Calculated properties

formula, space group, method, ε_elec from r2SCAN
silver chloroplatinate, R-3, DFT-r2SCAN, 4.80
potassium metaphosphate, P212121, DFT-r2SCAN, 2.20